First-principles data

Q: What does SevenNet-l3i5 (machine-learned potential) give for Ba$_2$O$_6$ScSn [Fm-3m]?
A: The volume per atom is 14.9 Å3/atom.

Q: What does r2SCAN-L give for Mg$_2$SSe$_2$Te$_3$Zn$_4$ [Pm] (remark: doubtful: it includes the strain energy of another functional's geometry)?
A: The E$_f$ is -0.83 eV/atom.

Q: What does HSE06 hybrid DFT give for Al$_5$As$_4$Ga$_2$Sb$_3$ [R3m]?
A: The calculated VBM–CBM gap is 0.54 eV.

Task: estimate the MACE-MPA-0 (machine-learned potential) result for NiAlP [F-43m] (remark: without LO-TO splitting).
Answer: maximum zone-center phonon frequency (no LO-TO splitting) 266 1/cm

Task: estimate the r2SCAN meta-GGA result for TaCuAl [P-62m] (on the lattice of TaIrAl).
Answer: electronic DOS in a window of about ±0.2 eV centered on the Fermi energy 0.697 states/eV per atom

Q: What does HSEsol give for Bi$_5$O$_4$Y$_3$ [C2] (same cell size and shape as Y$_3$Sc$_5$O$_4$)?
A: The calculated VBM–CBM gap is 0.00 eV.

Q: What does r2SCAN+D3(BJ) give for chalcopyrite AgAlS$_2$ [I-42d]?
A: The minimum optical phonon frequency ω$_{min}$ at the Γ point (imaginary modes negative) is 34.30 1/cm, the mean clamped-ion dielectric constant is 5.296, the n$_{avg}$ (long-wavelength limit, mean over directions) is 2.301 and the optical anisotropy Δn (n$_e$ − n$_o$) is -0.079.
In the lab, it shows a refractive index of 2.3 (chalcopyrite).

Task: estimate the DFT (PBEsol) result for Ta5Nb3 [P4/mmm].
Answer: electron-phonon resistivity at 300 K 15.9 micro-ohm cm

Q: What does DD-RSH-CAM give for CaKP [P4/nmm]?
A: The calculated direct gap E$_g$,dir is 2.909 eV.

Q: What does PET-OMAD-S (machine-learned potential) give for Al$_2$Ga$_5$P$_3$Sb$_4$ [R3m] (ε$_{biax}$ = -1.5% in the (0001) plane) (remark: without LO-TO splitting)?
A: The maximum zone-center phonon frequency (no LO-TO splitting) is 420 1/cm.

Q: What does DFT (PBEsol) give for cubic CaF$_6$Zr?
A: The minimum optical phonon frequency ω$_{min}$ at the Γ point (imaginary modes negative) is 26.17 1/cm, the mean clamped-ion dielectric constant is 1.983, the n$_{avg}$ (long-wavelength limit, mean over directions) is 1.408 and the optical anisotropy Δn (n$_e$ − n$_o$) is 0.000.

Q: What does DFT (PBEsol) give for stannite-type Ag$_2$S$_4$SnZn (ε$_{biax}$ = +0.5% in the (110) plane)?
A: The volume per atom is 22.4 Å3/atom.

Q: What does PBE0+SOC give for Y4ScAlN6 [C2/m]?
A: The volume per atom is 13.1 Å3/atom.

Task: estimate the HISS result for ZrInZn2 [I-4m2].
Answer: electronic DOS in a window of about ±0.2 eV centered on the Fermi energy 0.601 states/eV per atom and ⟨v$_F$⟩ 5.462 10⁵ m/s

Q: What does PBEsol+SOC give for B5N3As2 [Imm2]?
A: The calculated VBM–CBM gap is 0.00 eV.

Task: estimate the MACE-MPA-0 (machine-learned potential) result for I$_4$InNa$_2$Tl [P2/m].
Answer: volume per atom 39.7 Å3/atom